Simulation summary

Nb2WCN2 (space group P3m1, #156), neutral missing Nb atom (v_Nb) (next to 3 C and 3 N), 24-atom cell by DFT (r2SCAN) -> density of states within about 0.4 eV of the Fermi level 0.195 states/eV per atom
FeCoPtNi (space group Cm, #8) by DFT (PBEsol) -> density of states within about 0.4 eV of the Fermi level 0.961 states/eV per atom, spin polarisation near the Fermi level -46.32 %, largest spin moment on one atom 2.709 μB, energy of mixing from FePt2Ni and FeCo2Ni in the Pmm2 structure -15.85 meV/atom
Zr2Ge2PCl (space group P4mm, #99), substitutional Sn on the Ge site (Sn_Ge), 1 in 8 by DFT (PBE) (remark: doubtful) -> density of states within about 0.4 eV of the Fermi level 0.248 states/eV per atom
hcp Cu (space group P63/mmc), Co substituting for Cu, 1 in 36 by DFT (PBEsol) -> density of states within about 0.4 eV of the Fermi level 0.368 states/eV per atom, spin polarisation near the Fermi level -14.74 %, net spin moment of the cell 0.819 μB, largest spin moment on one atom 1.031 μB
Mo3Re (space group P4/mmm), Ta substituting for Mo (next to 8 Mo), 16.7% Ta by DFT (PBEsol) -> density of states within about 0.4 eV of the Fermi level 0.713 states/eV per atom
ordered W0.5Mo0.5Te2 (space group Pmn21, #31) by optB88-vdW -> density of states within about 0.4 eV of the Fermi level 0.323 states/eV per atom
A15 Ta3Si by DFT (PBEsol) (remark: doubtful) -> density of states within about 0.4 eV of the Fermi level 0.875 states/eV per atom
Zr2SSe2Te (space group P3m1), Bi substituting for Se (site 4 of 4), 1 in 12 by optB88-vdW (remark: doubtful) -> density of states within about 0.4 eV of the Fermi level 0.458 states/eV per atom
PtCuAl4 (space group R-3m), Cd substituting for Al (4-fold site), 1 in 16 by r²SCAN+D3(BJ) -> density of states within about 0.4 eV of the Fermi level 0.332 states/eV per atom
TaNbC (space group P2/m, #10), neutral C self-interstitial (C_i), 24-atom cell by DFT (PBE) (remark: doubtful: the average over energy may be far from the value at the Fermi level itself, and can even change the other way) -> density of states within about 0.4 eV of the Fermi level 0.368 states/eV per atom
Chevrel-phase Mo6SnS8, neutral Sn antisite on the Mo site (Sn_Mo), 30-atom cell by GFN1-xTB (tight binding) (remark: doubtful: the average over energy may be far from the value at the Fermi level itself, and can even change the other way) -> density of states within about 0.4 eV of the Fermi level 0.477 states/eV per atom
InGa2SbBi2 (space group P3m1, #156), neutral Bi antisite on the In site (Bi_In), 24-atom cell by DFT (r2SCAN) -> density of states within about 0.4 eV of the Fermi level 0.140 states/eV per atom